Calculated properties

- NiAl7 (No. 12): PBEsol bulk modulus B 102 GPa
- HfCrC (No. 156): r2SCAN total magnetic moment per atom 0.61 Bohr magnetons per atom